{"formula": "monoclinic Hg9Cd9Zn2Te4S16", "sg": "P2, monoclinic", "xc": "r2SCAN+rVV10", "energy of formation [eV per atom]": -0.51}
{"formula": "KAl7Si2F30", "sg": "P-3", "xc": "r2SCAN meta-GGA", "energy of formation [eV per atom]": -3.71}
{"formula": "tetragonal Zr4Sb2O", "sg": "I4/mmm, tetragonal", "xc": "r2SCAN meta-GGA", "energy of formation [eV per atom]": -1.20}
{"formula": "orthorhombic LiCu2PS4", "sg": "Pmn21, orthorhombic", "xc": "HSE06 hybrid DFT", "energy of formation [eV per atom]": -0.63}
{"formula": "monoclinic OsGe2", "sg": "C2/m, monoclinic", "xc": "r2SCAN+rVV10", "energy of formation [eV per atom]": -0.07}
{"formula": "orthorhombic NbAgHg", "sg": "Cmme, orthorhombic", "xc": "r2SCAN meta-GGA", "energy of formation [eV per atom]": 0.11}
{"formula": "tetragonal K2Mg2AsP", "sg": "P4mm, tetragonal", "xc": "HSE06 hybrid DFT", "energy of formation [eV per atom]": -0.76}
{"formula": "orthorhombic CeTh7O16", "sg": "Fmmm, orthorhombic", "xc": "r2SCAN meta-GGA", "energy of formation [eV per atom]": -4.13}
{"formula": "triclinic Ba4Fe3Cr(SO4)8", "sg": "P1, triclinic", "xc": "r2SCAN+U", "energy of formation [eV per atom]": -2.06}
{"formula": "trigonal Cu19Sn20I", "sg": "P3m1, trigonal", "xc": "r2SCAN+rVV10", "energy of formation [eV per atom]": -0.01}
{"formula": "tetragonal BiCu2BS4", "sg": "I-4, tetragonal", "xc": "HSE06 hybrid DFT", "energy of formation [eV per atom]": -0.28}
{"formula": "Cs2SrMgF6", "sg": "Pm-3m", "xc": "r2SCAN+rVV10", "energy of formation [eV per atom]": -3.62}
{"formula": "Ti4NiCd4", "sg": "I4/mmm", "xc": "r2SCAN meta-GGA", "energy of formation [eV per atom]": 0.00}
{"formula": "Zr4N5", "sg": "C2/m", "xc": "r2SCAN meta-GGA", "energy of formation [eV per atom]": -1.84}
{"formula": "trigonal NbWS3Cl", "sg": "P3m1, trigonal", "xc": "HSE06+D3", "energy of formation [eV per atom]": -1.14}
{"formula": "tetragonal SnCl2F2", "sg": "I41/a, tetragonal", "xc": "r2SCAN meta-GGA", "energy of formation [eV per atom]": -1.90}